rhombohedral YSc2Al2Sb5 (R3m) by PBE => E_f -0.48 eV per atom
cubic tin nitride (I-43d) by r²SCAN => E_f 0.23 eV per atom